| crystal | case | theory | remark | work function [eV] |
|---|---|---|---|---|
| PdTa₂S₄Se₂ | nanosheet | DFT-PBEsol | - | 5.57 |
| NbSnS₄ | nanosheet | DFT-PBEsol | - | 6.10 |
| TiSSe | sheet | DFT-HSE06 | doubtful: this k-mesh is coarse for a metal | 5.16 |
| ZrSeTe | nanosheet, +2% in-plane uniaxial strain perpendicular to the shortest lattice vector, other dimensions fixed | DFT (LDA) | - | 5.16 |